Calculated properties

gaseous BH2(OSiMe3), name: (trimethylsiloxy)borane; ωB97M-V//ωB97X-D3(BJ); O 2p contribution to the orbital from which the electron is removed in vertical ionisation: 33 %; C 2p contribution to the orbital from which the electron is removed in vertical ionisation: 29 %; H 1s contribution to the orbital from which the electron is removed in vertical ionisation: 24 %; B 2p contribution to the orbital from which the electron is removed in vertical ionisation: 6 %; √⟨r²⟩ of the orbital emptied upon vertical ionization: 2.0 Å
gaseous GaCl2(OtBu), name: (tert-butoxo)dichlorogallium; ωB97M-V//ωB97X-D3(BJ); O 2p contribution to the orbital from which the electron is removed in vertical ionisation: 61 %; C 2p contribution to the orbital from which the electron is removed in vertical ionisation: 25 %; H 1s contribution to the orbital from which the electron is removed in vertical ionisation: 4 %; √⟨r²⟩ of the orbital emptied upon vertical ionization: 1.6 Å
gaseous SiH3OO, name: silylperoxyl radical; ωB97M-V//ωB97X-D3(BJ); O 2p contribution to the orbital from which the electron is removed in vertical ionisation: 95 %; √⟨r²⟩ of the orbital emptied upon vertical ionization: 1.2 Å
gaseous Sn(OMe)2, name: dimethoxotin; ωB97M-V//ωB97X-D3(BJ); O 2p contribution to the orbital from which the electron is removed in vertical ionisation: 46 %; Sn 5s contribution to the orbital from which the electron is removed in vertical ionisation: 23 %; Sn 5p contribution to the orbital from which the electron is removed in vertical ionisation: 18 %; H 1s contribution to the orbital from which the electron is removed in vertical ionisation: 6 %; √⟨r²⟩ of the orbital emptied upon vertical ionization: 1.9 Å
gaseous SbH2(OiPr), name: dihydrido(isopropoxo)antimony; ωB97M-V//ωB97X-D3(BJ); O 2p contribution to the orbital from which the electron is removed in vertical ionisation: 63 %; C 2p contribution to the orbital from which the electron is removed in vertical ionisation: 16 %; H 1s contribution to the orbital from which the electron is removed in vertical ionisation: 14 %; √⟨r²⟩ of the orbital emptied upon vertical ionization: 1.7 Å
gaseous SiF3(OCH2CF3), name: trifluoro(2,2,2-trifluoroethoxy)silane; ωB97M-V//ωB97X-D3(BJ); O 2p contribution to the orbital from which the electron is removed in vertical ionisation: 55 %; F 2p contribution to the orbital from which the electron is removed in vertical ionisation: 18 %; C 2p contribution to the orbital from which the electron is removed in vertical ionisation: 15 %; H 1s contribution to the orbital from which the electron is removed in vertical ionisation: 6 %; √⟨r²⟩ of the orbital emptied upon vertical ionization: 1.6 Å
gaseous ZrO2, name: zirconium dioxide; ωB97M-V//ωB97X-D3(BJ); O 2p contribution to the orbital from which the electron is removed in vertical ionisation: 97 %; √⟨r²⟩ of the orbital emptied upon vertical ionization: 1.7 Å
gaseous Zn(OH)2, name: dihydroxozinc; ωB97M-V//ωB97X-D3(BJ); O 2p contribution to the orbital from which the electron is removed in vertical ionisation: 94 %; √⟨r²⟩ of the orbital emptied upon vertical ionization: 1.2 Å
gaseous Mg(OH)(OMe), name: hydroxo(methoxo)magnesium; ωB97M-V//ωB97X-D3(BJ); O 2p contribution to the orbital from which the electron is removed in vertical ionisation: 76 %; H 1s contribution to the orbital from which the electron is removed in vertical ionisation: 15 %; C 2p contribution to the orbital from which the electron is removed in vertical ionisation: 6 %; √⟨r²⟩ of the orbital emptied upon vertical ionization: 1.3 Å
gaseous CCl3O, name: trichloromethoxy radical; ωB97M-V//ωB97X-D3(BJ); O 2p contribution to the orbital from which the electron is removed in vertical ionisation: 61 %; Cl 3p contribution to the orbital from which the electron is removed in vertical ionisation: 38 %; √⟨r²⟩ of the orbital emptied upon vertical ionization: 1.7 Å
gaseous Cu(O2CH)2, name: bis(formato)copper; ωB97M-V//ωB97X-D3(BJ) (remark: spin-contaminated); O 2p contribution to the orbital from which the electron is removed in vertical ionisation: 62 %; Cu 3d contribution to the orbital from which the electron is removed in vertical ionisation: 36 %; √⟨r²⟩ of the orbital emptied upon vertical ionization: 1.6 Å
gaseous IrO2Br2, name: dibromodioxoiridium; ωB97M-V//ωB97X-D3(BJ); O 2p contribution to the orbital from which the electron is removed in vertical ionisation: 50 %; Ir 5d contribution to the orbital from which the electron is removed in vertical ionisation: 40 %; Br 4p contribution to the orbital from which the electron is removed in vertical ionisation: 9 %; √⟨r²⟩ of the orbital emptied upon vertical ionization: 1.7 Å